First-principles data

crystal; system; theory; remark; isotropic part of the ¹⁷O hyperfine tensor [MHz]; ¹⁷O anisotropic hfi parameter (A∥ − a)/2 [MHz]
monoclinic HfO2; Rh incorporated on the Hf sublattice (Rh_Hf), charge -2, spin 1/2, about C1 symmetry, nucleus: O with 2 Hf at 1.98 Å and 1 Rh at 2.20 Å, 2.2 Å from the atom with the most spin; r2SCAN on HSE06 geometries; in a test radical the isotropic part was over 25% off the all-electron value; -66.0; -16.5
monoclinic ZrO2; H–Y defect pair (H_i–Y_Zr), charge +1, spin 1/2, about C1 symmetry, nucleus: O with 3 Zr at 2.14 to 2.17 Å and 1 O at 2.31 Å, 2.31 Å from the atom with the most spin; r2SCAN on HSE06 geometries; "a lower, rearranged state exists; in a test radical the isotropic part was over 25% off the all-electron value"; -74.4; -65.8